DFT results

optB88-vdW predicts that trigonal SnGe4C(11-20) (space group P3m1) (5.9 Å thin film) (remark: doubtful: it includes the strain energy of another functional's geometry) has a γ_surf of 0.39 J/m².
PET-MAD-S 1.6 (machine-learned potential) predicts that rhombohedral Ga3Al2P5(11-20) (space group R3m) (5.8 Å thin film) has a γ_surf of 0.98 J/m².
MACE-MPA-0 (machine-learned potential) predicts that the (110) surface of TaWMo (space group I4mm) (6.7 Å film) has a γ_surf of 2.97 J/m².
PET-OMat-S (machine-learned potential) gives the (010) surface of Y3Ru (space group Pnma) (13.6 Å film) a γ_surf of 0.77 J/m².
SevenNet-0 (machine-learned potential) gives the (110) surface of NiSi2 (space group Fm-3m) (11.5 Å film) a γ_surf of 0.83 J/m².
GGA-PBEsol predicts that tetragonal RuNiAl2(110) (space group P4/mmm) (10.5 Å thin film) has a γ_surf of 2.21 J/m².
LDA predicts that the (110) surface of MnFeCo2 (space group P4mm) (3.4 Å film) (remark: doubtful: it includes the strain energy of another functional's geometry) has a γ_surf of 3.76 J/m².
PET-OMat-S (machine-learned potential) gives orthorhombic Hf3TiN2(010) (space group Amm2) (3.7 Å thin film) a γ_surf of 2.20 J/m².